Calculated properties

Task: estimate the r²SCAN result for an extra P atom in amorphous W50Si20N30 (relaxed from the largest voids, mean over sites) (remark: a learned potential made the glass).
Answer: net Bader charge on P in the relaxed resting position -0.98 e, Bader atomic volume of P in the relaxed resting position 16.1 Å^3, magnetic moment of P at its equilibrium site 0 μ_B and d_NN of P at its relaxed site 2.33 Å

Task: estimate the r²SCAN result for phosphorus at an interstitial site in tungsten carbide (WC) [P-6m2, No. 187] (another low site, P next to 3 C, 1.68 Å from the nearest ideal C site).
Answer: Bader charge on P 0.67 e and QTAIM atomic basin volume of P 7.8 Å^3

Q: What does r²SCAN give for silicon substituting for gallium neighboring zinc substituting for gallium in 3C-gallium(III) phosphide (charge 0)?
A: The net atomic charge from Bader analysis for one P atom 1.3 Å from the center of the defect is -1.06 e, the average Bader charge of 2 P atoms 3.0 Å from the defect center (lower-valued of 2 types at that distance) is -1.03 e, the 2-atom average QTAIM charge for the higher-valued of 2 kinds of P site 3.0 Å from the defect centre is -0.80 e, the average Bader charge of 4 Ga atoms 3.3 Å from the defect center is 0.80 e, the net atomic charge from Bader analysis for one P atom 4.0 Å from the center of the defect is -1.03 e and the net atomic charge from Bader analysis for one P atom 4.1 Å from the center of the defect is -0.80 e.